First-principles data

HSE06 predicts that ScTa2Ru in Immm has a theoretical Eg of 0.00 eV.
HISS predicts that the (010) surface of Pb3CdSSe3 in Cm (6.3 Å film) has a theoretical Eg of 1.10 eV.
HSE06 predicts that the (110) facet of NiIrO4 in I4_1md, No. 109 (film thickness 8.8 Å) (remark: doubtful) has a theoretical Eg of 0.28 eV.
r2SCAN predicts that the (100) facet of IrY2Ge in P2_1/m, No. 11 (film thickness 10.7 Å) has a theoretical Eg of 0.00 eV.
HSE06 predicts that HgFr4P2 in C2/m, No. 12 has a theoretical Eg of 0.84 eV.
GW (G0W0@r2SCAN) predicts that NbTaAg2O6 in P4/mmm, No. 123 has a theoretical Eg of 2.76 eV.
r2SCAN predicts that a (100)-oriented film of TiSc4As5 (~8 Å slab cut parallel to {310} of the cubic parent structure, with Lu occupying the outermost Sc sites) has a theoretical Eg of 0.00 eV.
r2SCAN gives the (010) facet of NbHf2VC4 in C2/m, No. 12 (film thickness 7.9 Å) a theoretical Eg of 0.00 eV.
PBEsol predicts that Ca3SeC3 in P-6m2 has a theoretical Eg of 1.06 eV.
HSE06 predicts that Mn2Fe4CoNiPd4 in Pmm2 has a theoretical Eg of 0.00 eV.
LDA predicts that Ag2KPSe4 in I-42m, No. 121 has a theoretical Eg of 0.21 eV.
r2SCAN gives the (110) surface of Ti4TaAl5 in P2/m (10.3 Å film) a theoretical Eg of 0.00 eV.
OFR2 gives Pd2BaP4 in I4/mmm, No. 139 a theoretical Eg of 0.00 eV.
HSE06 gives a (11-20)-oriented film of CoFe6 (~10 Å thick ({321} of the parent cubic lattice)) a theoretical Eg of 0.00 eV.
When bulk PtCeSi (I41md) is measured, the band gap is 0 eV (a metal, no gap). HSE06 predicts that the (100) facet of PtCeSi in I4_1md, No. 109 (film thickness 6.1 Å) has a theoretical Eg of 0.00 eV.
HSE06@PBE predicts that the (010) facet of GaAl2PAs2 in Imm2, No. 44 (film thickness 17.8 Å) has a theoretical Eg of 1.68 eV.